Simulation summary

amorphous SiO2 surface bearing 4.1 OH groups per nm², reaction [C2H3O2]* + Mo(NMe2)4 → NMe2* + [C2H3O2]Mo(NMe2)3 (Mo(NMe2)4 = tetrakis(dimethylamido)molybdenum) at a full inhibitor layer of acetic acid (bound by AcOH + OH* → C2H3O2* + H2O; 3.4 per nm²), 1.45 nm² of surface per supercell
functional: rev-vdW-DF2//r²SCAN+rVV10
remark: not checked against measurements; an unconfirmed saddle; one patch of a glass that a learned potential made; the slab has a lower form
transition-state energy referenced to the reactants at infinite separation: 0.06 eV
barrier height measured from the adsorbed state: 0.67 eV

H/Ru(0001) (θ = 1 ML, fcc hollows), reaction HfCp(NMe2)3 → C11H22HfN3* + H* (by C-H scission; HfCp(NMe2)3 = (cyclopentadienyl)tris(dimethylamido)hafnium), 1.01 nm² of surface per supercell
functional: r²SCAN+rVV10
remark: this method missed its lab check on barriers
transition-state energy referenced to the reactants at infinite separation: 0.20 eV

amorphous HfO2 surface bearing 6.7 OH groups per nm², reaction O-H* + Hf(NMe2)4 → O-Hf(NMe2)3* + HNMe2 (Hf(NMe2)4 = tetrakis(dimethylamido)hafnium) at a full inhibitor layer of hexamethyldisilazane (bound by SiMe3(NHSiMe3) + H* → SiC3H9* + SiC3H11N; 2.5 per nm²), less one molecule per cell,, 1.19 nm² of surface per supercell
functional: optB88-vdW//r²SCAN+rVV10
remark: not checked against measurements; from a constrained structure, not a true saddle; one patch of a glass that a learned potential made; the top may be a constrained point on the way into the layer
transition-state energy referenced to the reactants at infinite separation: -1.07 eV
shift of the transition-state energy by the inhibitor, inhibited less uninhibited surface, each at its best site: 0.95 eV

a-Si3N4 with 4.3 NH2/nm² and 4.3 NH/nm², reaction Ru(PhEt)(Et-chd) → Ru(PhEt)* + Et-chd (Ru(PhEt)(Et-chd) = (1-ethyl-1,4-cyclohexadiene)(ethylbenzene)ruthenium) at a full inhibitor layer of acetylacetone (enol) (bound by Hacac + NH2* → C5H7O2* + NH3; 3.4 per nm²), 1.16 nm² of surface per supercell
functional: rev-vdW-DF2//r²SCAN+rVV10
remark: not checked against measurements; from a constrained structure, not a true saddle; its edge-sharing tetrahedra may be unusually reactive; one patch of a glass that a learned potential made; the slab has a lower form
transition-state energy referenced to the reactants at infinite separation: 4.95 eV
shift of the transition-state energy by the inhibitor, inhibited less uninhibited surface, each at its best site: 3.46 eV

W(110) (clean surface), reaction [S]* + Mo(NMe2)4 → NMe2* + [S]Mo(NMe2)3* (Mo(NMe2)4 = tetrakis(dimethylamido)molybdenum) at a full inhibitor layer of butanethiol (bound by BuSH → C4H9* + S* + ½ H2; 2.7 per nm²), less one molecule per cell,, 1.48 nm² of surface per supercell
functional: rev-vdW-DF2//r²SCAN+rVV10
remark: not checked against measurements; from a constrained structure, not a true saddle; the top may be a constrained point on the way into the layer
transition-state energy referenced to the reactants at infinite separation: -0.01 eV

amorphous Al2O3 surface bearing 7.2 OH groups per nm², reaction O-H* + MoF6 → O-MoF5* + HF at a full inhibitor layer of butylphosphonic acid (bound by BuPO3H2 + OH* → PC4H10O3* + H2O; 5.4 per nm²), 1.11 nm² of surface per supercell
functional: optB88-vdW//r²SCAN+rVV10
remark: not checked against measurements; from a constrained structure, not a true saddle; one patch of a glass that a learned potential made; the reference layer relaxed to a lower form; the slab has a lower form
transition-state energy referenced to the reactants at infinite separation: 4.88 eV
barrier height measured from the adsorbed state: 5.37 eV
shift of the transition-state energy by the inhibitor, inhibited less uninhibited surface, each at its best site: 5.81 eV